DFT results

We ran DFT (r2SCAN) on the (001) surface of AgIn(SeO4)2 (C2/m) and found that its ionisation energy is 6.1 eV.